Calculated properties

We ran scalar-relativistic r2SCAN on the isolated neutral Pd–Cd diatomic system (energies in the center-of-mass system, collision at zero impact parameter, lowest state found) (remark: not checked against measurements) and found that its apsis of the collision at 1000 eV is 0.705 Å and its apsis of the collision at 3000 eV is 0.509 Å. We ran r2SCAN molecular dynamics on the N knock-on in aluminum nitride (P6₃mc, #186) (192-atom wurtzite supercell at 0 K, primary knock-on atom bound to 4 Al, impulse approx. 3° from [0001] and 69° from aiming at a bonded neighbour, launch line offset 0.2 Å from the Al atom 3.1 Å ahead) and found that its maximum excursion d_max of the primary knock-on atom (PKA) following a recoil of 35.7 eV is 2.02 Å, its maximum excursion d_max of the primary knock-on atom (PKA) following a recoil of 42.8 eV is 2.08 Å, its maximum excursion d_max of the primary knock-on atom (PKA) following a recoil of 51.4 eV is 2.15 Å, its maximum excursion d_max of the primary knock-on atom (PKA) following a recoil of 61.6 eV is 2.38 Å, its maximum excursion d_max of the primary knock-on atom (PKA) following a recoil of 67.5 eV is 2.50 Å and its maximum excursion d_max of the primary knock-on atom (PKA) following a recoil of 74 eV is 3.81 Å. When H₂O(ads) on a-SiO₂, Si-CH₃ site density 4.1 /nm² (0.69 intact molecules per nm²) is calculated with RPBE-D3//r2SCAN+rVV10 (remark: not checked against measurements; one small patch, and a learned potential made the glass), the E_ad (negative values indicate attraction to the surface) is -0.37 eV. When surface-bound SiI₃CH₃ on silicon-terminated TaSi₂(101̄2) is calculated with rev-vdW-DF2, the d(I_ads–Ta_surf), shortest is 3.09 Å, the C-H bond length of the adsorbed species is 1.10 Å, the C-Si bond length of the adsorbed species is 1.87 Å and the max. Si-I bond length (adsorbate) is 2.54 Å. We ran r2SCAN ΔSCF on r2SCAN+rVV10 geometries on a surface O atom (bonded to H and Hf, and to Mo of the adsorbate; accepting an H bond from O; 1.8 Å below the adsorbate-free surface's top heavy atom) beside the adsorbed product of the step O-H* + MoO2Cl2 → O-MoO2Cl* + HCl on am-HfO₂ with a surface OH concentration of 6.7 per nm² (at a coverage of 0.84/nm²) (remark: its lab check passed, but had no case like this; one small patch, and a learned potential made the glass; the product may have lower forms) and found that its O 1s binding energy (referenced to the vacuum level of the adsorbate-free surface, calibrated to one measured line) is 536.39 eV, its O 1s core-level shift with respect to the substrate line is 2.04 eV, its initial-state component of the O 1s binding energy shift with respect to the substrate line is 1.21 eV and its O 1s final-state shift vs. the substrate line is 0.83 eV. We ran HSE06 on r2SCAN geometries on an In atom (bonded to 5 O; 2.62 Å from the defect) at interstitial H (charge -1; as a hydroxyl; nearest metals In at 2.6 Å, In at 2.7 Å, Ga at 2.8 Å, In at 2.8 Å and In at 3.0 Å) in amorphous InGaO_x (In/Ga = 1/1) (remark: such values missed their lab check, which had only other elements; a learned potential made the glass; the structure isn't a minimum in HSE06; metals trap two of the electrons, and in HSE06 such forms are almost never as stable as charge +1; includes a lasting rearrangement of the glass; the sign means little, as η is near 1) and found that its indium-115 quadrupolar coupling C_Q is 313 MHz. When the gas-phase reaction MoO2Br2 + SiH(OSiH3)3 → MoO2(Si(OSiH3)3)Br + HBr (second reactant: a molecular model of a hydride; surface modeled: silica) is calculated with ωB97X-D3(BJ), the r(Mo–Br) of the reacting bond in the first reactant is 2.38 Å, the Mayer bond order (MBO) of the reactive Mo–Br bond in the first reactant is 1.03, the Mo Hirshfeld charge (first reactant) is 0.83 e, the second reactant's reacting H–Si bond length is 1.47 Å and the H–Si Mayer bond order in the second reactant (reacting bond) is 0.97. When N-for-O substitution at the (100)-plane 180° ferroelectric domain wall in o-phase (Pca2_1) Hf₀.₅Zr₀.₅O₂ (cations ordered in alternating (001) layers, wall conserving the tetragonal pattern and polar-layer registry, q = -1 defect on a 3-coordinate O site, (0.25, 0.75, 0.25) in the paraelectric parent cell, one per 51 Å² of wall, switching path with O inside its cation tetrahedron throughout) is calculated with PBEsol on r2SCAN+rVV10 geometries (remark: not checked against measurements; the fixed cell favours places midway through a step; depends on the cell's width; uncorrected for its images' field, which can attract the wall), the easier-direction activation barrier for a domain-wall step across the defect is 0.227 eV, the E_a for the wall step through the defect, harder direction is 0.341 eV, the overall activation energy for the domain wall to cross the defect, easier direction is 0.360 eV and the overall activation energy for the domain wall to cross the defect, harder direction is 0.391 eV.